With HISS, we obtain for $\mathrm{Si_{Hf}}$ in monoclinic HfO$_{2}$ (#14) (overall spin moment 1 μB when the defect charge is -1, 0 μB when it is -2) (remark: the host also self-traps holes; such values missed their lab check) an emission linewidth at 0 K for hole capture by the -2 charge state of 0.65 eV.

Calculations on Os on Si's site in β-Si3N4 (P63/m) (net spin 1 μB at charge -3 and 2 μB at charge -4) with HISS (remark: one charge is never the lowest (negative U); the spin is unsure; an unsure charge correction; such values missed their lab check) yield an emission linewidth at 0 K for hole capture by the -4 charge state of 0.48 eV.

Calculations on $\mathrm{Au_{Ga}}$ in GaP (overall spin moment 3 μB when the defect charge is +1, 2 μB when it is 0) with HISS (remark: the spin is unsure; such values missed their lab check) yield an emission FWHM at 0 K for electron capture in charge state +1 of 0.14 eV.

Calculations on $\mathrm{H_{i}}$ in AlN (overall spin moment 1 μB when the defect charge is 0, 0 μB when it is -1) with HISS (remark: one charge is never the lowest (negative U); such values missed their lab check) yield an emission FWHM at 0 K for electron capture in charge state 0 of 0.81 eV and an emission linewidth at 0 K for hole capture by the -1 charge state of 0.68 eV.

With HSE06, we obtain for the $\mathrm{Pt_{Si}}$-$\mathrm{Ga_{Si}}$ complex in Si (overall spin moment 0 μB when the defect charge is +1, 1 μB when it is 0) (remark: such values missed their lab check) an emission FWHM at 0 K for electron capture in charge state +1 of 0.10 eV and an emission linewidth at 0 K for hole capture by the 0 charge state of 0.10 eV.

Calculations on $\mathrm{Pd_{Ga}}$ in GaN (overall spin moment 2 μB when the defect charge is -1, 1 μB when it is -2) with HSE06 (remark: such values missed their lab check) yield an emission linewidth at 0 K for hole capture by the -2 charge state of 0.39 eV.

Calculations on the $\mathrm{V_{Si}}$-$\mathrm{Ga_{Si}}$ complex in zinc-blende SiGe (#216) (ordered compound, not a random alloy, M$_{tot}$(q = -2) = 1 μB, M$_{tot}$(q = -3) = 0 μB) with r2SCAN (remark: the same atoms are lower as another defect; the pair isn't bound at some charges; one charge would lose its carrier to a band; such values missed their lab check) yield an emission linewidth at 0 K for hole capture by the -3 charge state of 0.08 eV.

With HISS, we obtain for $\mathrm{Ca_{Al}}$ in alpha-Al$_{2}$O$_{3}$ (#167) (overall spin moment 2 μB when the defect charge is +1, 1 μB when it is 0) (remark: such values missed their lab check) an emission FWHM at 0 K for electron capture in charge state +1 of 0.92 eV.

With HSE06, we obtain for the $\mathrm{V_{C}}$-$\mathrm{Mg_{Si}}$ complex in 4H-SiC (at the hexagonal C site and the quasi-cubic Si site, total magnetic moment 1 μB (charge -1) and 0 μB (charge -2), metastable state of charge -1) (remark: such values missed their lab check) an emission linewidth at 0 K for hole capture by the -2 charge state of 0.40 eV.

With DD-r²SCAN, we obtain for N on O's site in β-Ga2O3 (C2/m) (on the O site with 3 Ga neighbours at a mean 1.91 Å, net spin 1 μB at charge +2 and 0 μB at charge +1, in a metastable form at charge +1) (remark: such values missed their lab check) an emission FWHM at 0 K for electron capture in charge state +2 of 0.52 eV.

Calculations on Au on Ge's site in diamond-cubic Ge (Fd-3m) (net spin 1 μB at charge 0 and 0 μB at charge -1) with HISS (remark: the spin is unsure; such values missed their lab check) yield an emission FWHM at 0 K for electron capture in charge state 0 of 0.09 eV and an emission linewidth at 0 K for hole capture by the -1 charge state of 0.04 eV.

With r2SCAN, we obtain for S on O's site next to a vacancy of O in alpha-quartz SiO2 (P3221) (net spin 1 μB at charge +1 and 0 μB at charge 0, in a metastable form at charge +1) (remark: one charge is never the lowest (negative U); such values missed their lab check) an emission FWHM at 0 K for electron capture in charge state +1 of 0.62 eV.

With DD-r²SCAN, we obtain for $\mathrm{S_{O}}$ in monoclinic ZrO$_{2}$ (3-coordinate O site, mean O–Zr bond length 2.09 Å, spin-only moments 1 μB (charge +5) and 0 μB (charge +4), charge +4 in a higher-lying local minimum) (remark: it has rearranged away from the named sites; one charge is never the lowest (negative U); an unsure charge correction; such values missed their lab check) an emission FWHM at 0 K for electron capture in charge state +5 of 0.58 eV.

With r2SCAN, we obtain for $\mathrm{Au_{In}}$ in InP (overall spin moment 1 μB when the defect charge is -1, 0 μB when it is -2) (remark: such values missed their lab check) an emission FWHM at 0 K for electron capture in charge state -1 of 0.11 eV and an emission linewidth at 0 K for hole capture by the -2 charge state of 0.11 eV.

Calculations on a vacancy of C in C (Fd-3m) (net spin 0 μB at charge +2 and 1 μB at charge +1) with HSE06 (remark: such values missed their lab check) yield an emission FWHM at 0 K for electron capture in charge state +2 of 0.25 eV.

With HISS, we obtain for $\mathrm{Mn_{Ga}}$ in InGaZnO$_{4}$ (#10) (ordered cations, spin moment of 4 μB in the 0 charge state and 5 μB in the -1 charge state) (remark: such values missed their lab check) an emission linewidth at 0 K for hole capture by the -1 charge state of 0.59 eV.

With DD-r²SCAN, we obtain for $\mathrm{V_{O}}$ in HfZrO$_{4}$ (#7) (at an O site coordinated by 2 Hf and 1 Zr (mean distance 2.11 Å), magnetic moment 0 μB in charge state +2 and 1 μB in charge state +1) (remark: the host also self-traps holes; such values missed their lab check) an emission linewidth at 0 K for hole capture by the +1 charge state of 0.51 eV.